Simulation summary

With TASK on r2SCAN geometries, we obtain for SiC (polytype 3C, space group F-43m, dopant As, C-site dopant occupancy 3.12%, concentration 1.5×10²¹ cm⁻³) (periodic array of neutral dopants, at the undoped r2SCAN lattice, no spin-orbit coupling) (remark: not checked against measurements) a carrier group velocity at the Fermi surface divided by that of the pristine host band, corrected for the array's zone folding of 1.01, an unfolded spectral weight at the Fermi wave vector kF of 85 %, an As band character at EF of 3.0 % and a band weight on replaced host atom (undoped, at FS) of 0.9 %.

Calculations on the aqueous cleavage of the Si-B bond of Si(OH)3-BH3⁻ (a cluster model of boron-doped silicon) by water (3 further explicit waters, in pure water, direct path with no adduct) with DLPNO-CCSD(T)/CBS//B3LYP-D4 plus ωB97M-V/SMD solvation (remark: this method missed its lab check) yield a G(reactant complex) − G(separated reactants) at 25 °C of 15.9 kJ/mol, a Gibbs energy of the first transition state relative to the separated reactants (2 H transfers, 25 °C) of 149.5 kJ/mol, a Gibbs free energy change from the isolated reactants to the first intermediate, in which the bond remains intact, at 25 °C of 76.7 kJ/mol, a ΔG(TS2, 2 H transfers) vs. separated reactants at 25 °C of 79.5 kJ/mol, a Gibbs energy of the second intermediate relative to the separated reactants (with the bond whole, 25 °C) of 30.9 kJ/mol and a Gibbs energy of the third transition state relative to the separated reactants (Si-O forms, Si-B breaks and 3 H transfers, 25 °C) of 64.0 kJ/mol.

With r2SCAN+rVV10, we obtain for the reaction Zr-O + H2O → Zr-OH + H-O of one molecule with one Zr-O bond in ZrO2 glass (at one 2.05 Å bond picked as typical, with the attacked Zr bonded to 6 O, and the leaving O to 3 Zr at angles of 99° and 125° to the bond, at the transition state) (remark: a learned potential made the glass; other bonds change too; the attacked bond doesn't fully break) a Bader atomic charge Q of the attacked zirconium centre of 2.68 e, a Bader charge on the leaving O atom of -1.32 e, a net atomic charge of the molecule's O from Bader analysis of -1.31 e and an AIM charge on the hydrogen atom being transferred of 0.60 e.

With transition-state theory on rev-vdW-DF2//r2SCAN+rVV10, we obtain for the etch step *AlF3 + HF(g) → *AlF3-F + H (on 1 O) (HF splitting its H-F bond) on fluorinated α-Al2O3(0001), with 15.3 bridging F per nm² (1.37 nm² cell) (remark: not checked against measurements; a lower path may exist; a surface atom is also pulled from its site) a log10 of the reaction rate per free site in s⁻¹ from the gas phase at 1 Torr and 25 °C of -60.5, a log10 of the reaction rate per free site in s⁻¹ from the gas phase at 1 Torr and 250 °C of -33.4, a log10 of the reaction rate per free site in s⁻¹ from the gas phase at 1 Torr and 600 °C of -18.9 and a base-10 logarithm of the first-order rate constant in s⁻¹ for reaction of the adsorbed reactant at 25 °C of -53.6.

With r2SCAN+rVV10, we obtain for the reaction O-[C3H9Si]* + MoO2Cl2 → O-MoO2Cl* + [C3H9Si]Cl at a full inhibitor layer of (dimethylamino)trimethylsilane (bound by SiMe3(NMe2) + H* → SiC3H9* + C2H7N; 2.8 per nm²), less one molecule per cell, on amorphous SiO2 with 4.1 OH per nm² (1.45 nm² cell) (remark: one patch of a glass that a learned potential made; the slab has a lower form) a reacting Si-Cl distance at the transition state of 2.52 angstrom, a reacting Mo-O distance at the transition state of 2.10 angstrom, a reacting Si-O distance at the transition state of 2.14 angstrom and a reacting Mo-Cl distance at the transition state of 2.47 angstrom.

Calculations on the Zr adatom on Si-terminated C49 ZrSi2(021) (ideal cut) with r2SCAN + transition-state theory with r2SCAN vibrations (remark: this method missed its lab check on pure metals' adatoms; a lower form of the defect may exist; uses lower magnetic states in which it wasn't relaxed; another, rearranged cut of this plane is lower; this ideal face wouldn't be stable in equilibrium) yield a log10 of the surface-defect hopping diffusivity in cm²/s at 300 °C, parallel to [100] of -13.8, a base-10 logarithm of the surface mass-transport coefficient δD in cm³ s⁻¹ in the [100] direction at 100 °C, stoichiometric material of -54.7, a base-10 logarithm of the surface mass-transport coefficient δD in cm³ s⁻¹ in the [100] direction at 300 °C, stoichiometric material of -38.8 and a base-10 logarithm of the surface mass-transport coefficient δD in cm³ s⁻¹ in the [100] direction at 400 °C, stoichiometric material of -34.4.

With rev-vdW-DF2, we obtain for an ordered monolayer of the phosphonic acid C8H19O3P (R-PO(OH)2 → RPO3H* + ½ H2, R = octyl) on bare Cu(111) (remark: this kind of calculation missed its lab check) a SAM packing density with the lowest energy per adsorbate (3.64 vs 4.55 vs 5.21) of 4.55 molecules/nm².

With ωB97X-D3(BJ), we obtain for gaseous Ir(hfac)(C2H4)2⁻ (doublet, anion of: bis(ethylene)(hexafluoroacetylacetonato)iridium) a zero point energy (ZPE) of 4.788 eV.

Calculations on AlHCp adsorbed on Al-terminated Al3Ta(110) with rev-vdW-DF2 (remark: this method missed its lab check) yield an E_f [reference phases: Al(s), CH4(g), H2(g)] of 4.78 eV.

With r2SCAN+rVV10, we obtain for ZrCl4 adsorbed on a-Si3N4 slab terminated by NH2 (4.3 nm⁻²) and NH (4.3 nm⁻²) (1.16 nm² cell) (remark: not checked against measurements; one patch of a glass that a learned potential made; the slab has a lower form) a molecular adsorption energy (negative if bound) of -2.08 eV.

Calculations on Ga on P's site in zinc-blende InP [F-43m] (net spin 0 μB at charge +4 and 1 μB at charge +3, in a metastable form at charge +3) with DD-r2SCAN + one-dimensional multiphonon theory with HSE06 coupling (remark: it has rearranged away from the named sites; one charge is never the lowest (negative U); such values missed their lab check badly, and real capture can be far faster) yield a direct multiphonon hole capture cross-section at 300 K, charge state +3 of 2.1e-18 cm².

With ωB97M-V//ωB97X-D3(BJ), we obtain for the VO⁻ + H dissociation channel of electron attachment to an isolated V(O)H molecule (remark: not checked against measurements) a thermodynamic threshold energy at 0 K of 1.46 eV.

With scalar-relativistic r2SCAN, we obtain for an isolated system of one neutral aluminum atom and one neutral strontium atom (lowest electronic state found, head-on collision, by centre-of-mass energy) (remark: not checked against measurements) a minimum interatomic separation R_min in a collision at 1 eV of 2.246 angstrom, a minimum interatomic separation R_min in a collision at 3 eV of 2.024 angstrom, a minimum interatomic separation R_min in a collision at 10 eV of 1.669 angstrom, a minimum interatomic separation R_min in a collision at 30 eV of 1.350 angstrom, a minimum interatomic separation R_min in a collision at 100 eV of 1.021 angstrom and a minimum interatomic separation R_min in a collision at 300 eV of 0.733 angstrom.

With PBE0-D3(BJ), we obtain for gaseous AlMe2Cl(NMe3) a coordination bond length Al-C, central atom to ligand of 1.965 angstrom, a coordination bond length Al-Cl, central atom to ligand of 2.170 angstrom, a coordination bond length Al-N, central atom to ligand of 2.062 angstrom, an intrinsic atomic orbital charge on the central Al of 1.02 e and a QTAIM atomic charge q(Al) at the central atom of 2.37 e.

With r2SCAN, we obtain for an O atom (bonded to 2 In and 1 Zn; 3.16 Å from the defect) at an O vacancy holding one H (charge -1; as H on metal; the missing O was bonded to 2 In and 2 Ga; nearest metals Ga at 1.8 Å, Ga at 2.3 Å, In at 2.5 Å, Zn at 3.4 Å and In at 3.5 Å) in non-crystalline InGaZnO4 formed by cooling at 270 kelvin per picosecond (remark: not checked against measurements; a learned potential made the glass; the structure isn't a minimum in HSE06; it may ionize in a larger cell; metals trap two of the electrons, and in HSE06 such forms are almost never as stable as charge +1; includes a lasting rearrangement of the glass; without the cell's charged background, about 0.2 eV higher per unit of positive charge; with the core hole its sign may differ) an initial-state contribution to the O 1s binding energy shift from the average over O atoms in the defect-free film of -0.41 eV and an initial-state contribution to the O 1s binding energy shift, referenced to the same atom with no defect present of 0.10 eV.

Calculations on InSb [F-43m] (in tension along [111], other stresses relaxed) with RPBE (remark: the same calculation in r2SCAN missed its lab check) yield an ideal tensile strength (ITS, first local maximum in true stress) of 5.69 GPa.

Calculations on the gas-phase reaction ZnMe(NEtMe) → ZnMe + NEtMe with r2SCAN-D4//PBE0-D3(BJ) (remark: not checked against measurements) yield a BDE_298 of 273.9 kJ/mol.

With r2SCAN+rVV10, we obtain for the reaction Si-N + NH3 → Si-NH2 + H-N of one molecule with one Si-N bond in silicon-rich hydrogenated amorphous silicon nitride (SiN:H) with 13% H (modelled as Si52N56H16) (at one 1.71 Å bond picked as typical, with the attacked Si bonded to 1 H and 3 N, and the leaving N to 3 Si at angles of 115° and 118° to the bond) (remark: barely checked against measurements; the glass is a bond-switching model; other bonds change too; probably about 0.2 eV too low, to judge by coupled cluster on molecules; includes the molecule's move from another atom, where it may react more easily; the attacked bond doesn't fully break) a transition-state energy above the molecule's lowest state beside the bond of 2.37 eV.

Calculations on the reaction AlH(N(CH3)3)* → Al(N(CH3)3)* + H* on Ru(0001) with optB88-vdW//rev-vdW-DF2 (remark: this method puts whole depositions too far uphill) yield a reaction energy relative to isolated adsorbed species, without coadsorbate interactions of -0.02 eV.

With r2SCAN+rVV10, we obtain for the ligand transfer F* + AlCl(CH3)2 → Cl* + AlF(CH3)2, which hands Cl to a top Ga atom (originally bonded to 3 F and 2 O; already with 1 Cl in place of as many F) on fluorinated beta-Ga2O3(010), 11.6 F/nm² (1.37 nm² cell) (remark: this method missed its lab check on barriers; a higher saddle may lie on the way; the surface is metastable, as it has a lower form) an activation energy from the adsorbed state of 0.49 eV and an energy of the TS referenced to the separated reactants of -1.67 eV.

With r2SCAN+SOC + Boltzmann transport with a constant mean free path, we obtain for orthorhombic AuLa [Cmcm] (r2SCAN structure, axes a < c < b) (remark: not checked against measurements) a [ρ(B) − ρ(0)]/ρ(0) (orbital, B ⊥ J, mean of three axes, Bλ = 100 T nm) of 1.3 %, a [ρ(B) − ρ(0)]/ρ(0) (orbital, B ⊥ J, mean of three axes, Bλ = 1000 T nm) of 42 %, an orbital LMR at B × MFP = 100 T nm (mean of three axes) of 0.50 % and an orbital LMR at B × MFP = 1000 T nm (mean of three axes) of 14 %.

With HSE06//r2SCAN+rVV10, we obtain for a rearranged m-HfO2(001) slab with HCl adsorbed on the bare surface at an areal density of 5.7 nm⁻² (1.05 nm² cell) (remark: a rebuilt layer, which a real surface needn't reach) a vacuum level offset between the modified and unmodified surfaces (modified minus unmodified), referenced to the bulk-like region of the slab of 0.03 eV.

Calculations on the reaction B-O + HCl → B-Cl + H-O of one molecule with one B-O bond in B/P co-doped amorphous silica (3 B and 2 P per 14 Si, Si28B6P4O75 supercell) (at one 1.37 Å bond picked for a low transition state, with the attacked B bonded to 3 O, and the leaving O to 1 B and 1 Si at an angle of 127° to the bond) with r2SCAN+rVV10 (remark: the glass is a bond-switching model) yield a zero-point vibrational energy correction for the pre-reactive complex with respect to the separated molecule and glass of 0.06 eV.

With LAK on r2SCAN geometries, we obtain for an In atom (bonded to 5 O and 1 H; to 5 O without the defect; 1.91 Å from the defect) at interstitial H (charge -1; as H on metal; nearest metals Ga at 1.6 Å, In at 1.9 Å, Ga at 2.7 Å, Zn at 3.1 Å and Ga at 3.2 Å) in a-In–Ga–Zn–O with cation ratio In:Ga:Zn = 2:2:1 (remark: such values missed their lab check, which had only other elements; a learned potential made the glass; usually not the lowest form at this charge) a ¹¹⁵In C_Q of -159 MHz.

Calculations on a freestanding 1.76 nm (111) film of cubic Rh [Fm-3m] (8 atomic layers, with 8 H atoms/nm² adsorbed in an ordered layer on the top face, 300 K, current along [10-1]) with PBEsol on rescaled r2SCAN geometries (remark: not checked against measurements; functionals differ widely on its moments; for the clean film: the relaxation wasn't fully converged) yield a ballistic conductance relative to the clean film along the same crystal direction of 0.934.

With a collision-limit estimate on r2SCAN-D4//PBE0-D3(BJ), we obtain for the gas-phase reaction [Sn(OMe)2]2 → 2 Sn(OMe)2 (remark: not checked against measurements) a maximum possible log10 k∞ at 200 °C, k∞ in s⁻¹ of 1.5, a maximum possible log10 k∞ at 300 °C, k∞ in s⁻¹ of 4.6 and a maximum possible log10 k∞ at 400 °C, k∞ in s⁻¹ of 6.8.

Calculations on the band of the N-C stretch of CH3 bonded to N (mixed with the C-C stretch of CH3 bonded to C; 3 modes per cell) at the reacting site after the step Si-H* + Hf(NEtMe)4 → Si-Hf(NEtMe)3* + HNEtMe on Si(111) with a full monolayer of H in on-top sites (1.2 nm² cell) with r2SCAN+rVV10 (remark: not checked against measurements; this method's intensities are noisy on Si and Ge, and weak ones by twofold or more; the product may have lower forms) yield an infrared intensity I⊥ (per cell, field perpendicular to the surface plane) of 7.9 km/mol.

With LDA, we obtain for wurtzite GaN with Ca on 16.7% of the cation sites and Ta on 8.33% of the cation sites (stress-free, one quasi-random Ga36Ca8Ta4N48 cell, uniform polarization reversal through the layered hexagonal structure) (remark: not checked against measurements) a ferroelectric switching energy barrier of 299.3 meV per formula unit, an E_reversed − E_initial (dopants fixed in place) of 15.7 meV per formula unit and a Psp (half the switching charge along c) of 125.0 μC/cm2.

Calculations on a Ga dangling bond with two As and one O back-bond near the Al2O3/Ga-terminated GaAs(001) interface (0.5 Å into the GaAs from interface 2, the lower cation-terminated (001) face of GaAs against Al2O3, total charge 0, reaction: Ga• + H2 → Ga-H + H) with HISS + transition-state theory with a kT/h prefactor (remark: one path at one site in one model; the released atom ends up bonded, not free; not checked against measurements) yield a log10 of the ZPE-corrected forward rate constant in s⁻¹ at 125 °C of 6.1, a log10 of the ZPE-corrected forward rate constant in s⁻¹ at 400 °C of 9.1, a common logarithm of the zero-point-corrected back-reaction rate in s⁻¹ at 125 °C of 4.5 and a common logarithm of the zero-point-corrected back-reaction rate in s⁻¹ at 400 °C of 8.2.

With scalar-relativistic MP2, we obtain for an isolated system of one neutral potassium atom and one neutral yttrium atom (lowest electronic state found, relative to the separate atoms) (remark: not checked against measurements) an interaction potential at an internuclear distance of 0.9 Å of 210.1 eV, an interaction potential at an internuclear distance of 1 Å of 139.1 eV, an interaction potential at an internuclear distance of 1.1 Å of 95.91 eV, an interaction potential at an internuclear distance of 1.2 Å of 66.54 eV, an interaction potential at an internuclear distance of 1.3 Å of 46.84 eV and an interaction potential at an internuclear distance of 1.4 Å of 33.51 eV.

With a mean-field microkinetic model on r2SCAN+rVV10//rev-vdW-DF2 (worse than guessing on published processes), we obtain for thermal ALD of Mo on Mo(110) from MoO2F2, then CH3CH2OH (doses: 10 Pa for 2 s then 100 Pa for 10 s, with 5 s purges) (remark: this model missed its lab check; saturation is unsure, as dense layers rebuild the surface; no growth of Mo; that may be false, as this functional puts deposition too far uphill) a net Mo GPC at 100 °C of 0.00 atoms/nm².

Calculations on Be-substituted wurtzite ZnO (8.33% cation-site substitution) (stress-free, one quasi-random Zn44Be4O48 cell) with HSE06 on r2SCAN+rVV10 geometries (remark: this method missed its lab check) yield a theoretical Eg (counting any defect levels) of 2.8 eV.